Computed values

Formula  Space group  Case  Functional  Remark  Result
orthorhombic La₂PtAu  Amm2, no. 38  strained +1.2% in shear between [010] and [100]  DFT-PBEsol  -  mean nearest-neighbour distance 3.040 angstrom; distance from platinum to the closest atom in its first coordination shell 3.033 angstrom; longest Pt bond length in the first coordination shell 3.235 angstrom
Sn₂TiS₃Se₃  -  two-dimensional structure  DFT-PBEsol  doubtful  work function φ 5.79 eV